Within r2SCAN+D3(BJ), the (101) surface plane of Ti5RhPd4 (P4/mmm) (slab thickness = 8.4 Å) is found to have a work function φ of 3.9 eV.